Re3TlSe4Cl2 (P-1); r²SCAN+rVV10 shifted to the HSE06 gap; refractive index in the long-wavelength limit 2.97; optical dielectric constant 8.82; refractive index at 589 nm 3.33; long-wavelength birefringence 0.197; birefringence at 589 nm 0.347; direct absorption edge (α = 1 μm⁻¹) 2.39 eV